DFT results

| crystal | symmetry | case | method | remark | result |
|---|---|---|---|---|---|
| hexagonal Ti₄Zn₃ | P6/mmm, #191 | - | PBEsol | - | elastic stiffness constant C33 200.3 GPa; elastic stiffness constant C44 56.02 GPa; isotropic Poisson ratio (VRH) 0.292; polycrystalline P-wave velocity 5.766 km/s; polycrystalline transverse sound velocity 3.124 km/s; Debye temperature from elastic constants 420.7 K |
| orthorhombic yttrium scandate (YScO₃) | Pnma, #62 | - | r2SCAN | - | calculated lowest direct bandgap 5.061 eV |
| monoclinic silica (SiO₂) | P2₁/c, #14 | (001) in-plane biaxial strain of -1.6% | r2SCAN | doubtful: two programs disagree under PBEsol | strain along the (001) plane normal 0.485 % |
| antiperovskite Co₃CuN | - | - | PBEsol | - | volume per atom 10.0 Å^3/atom |
| orthorhombic magnesium orthogermanate (Mg₂GeO₄) | Imma, #74 | - | PBEsol | - | formation energy per atom -2.42 eV per atom |
| cubic KBaYWO₆ | F4̄3m, #216 | - | PBEsol | - | ε_s 39.1 |
| trigonal CaLaPd₂As₂ | P3̄m1, #164 | +1.2% [112̄0] uniaxial strain | PET-OMat-S (machine-learned potential) | - | softest optical mode frequency at q = 0 (negative if unstable) 62.99 cm⁻¹ |
| CaBi2O6 | P-31m | - | HSE06 | - | calculated energy gap 2.81 eV |
| tetragonal Zn₃MoN₄ | I4̄2m, #121 | - | PBEsol | doubtful | hole conductivity effective mass (directional harmonic mean) 0.796 m_0 |
| cubic V₆PtIn | Pm3̄, #200 | - | PBEsol+DMFT | - | max. long-lived d moment (PM state) 0.402 μB; largest instantaneous d-electron local moment 1.948 μB; quasiparticle mass renormalisation 1.400 |
| tetragonal Ta₂Ge₃ | I4/mmm, #139 | - | HSE06 | - | softest optical mode frequency at q = 0 (negative if unstable) 79.30 cm⁻¹ |
| tetragonal AgInGeSe₄ | I4̄, #82 | - | MACE-MPA-0 (machine-learned potential) | without LO-TO splitting | maximum zone-center phonon frequency (no LO-TO splitting) 233 cm⁻¹ |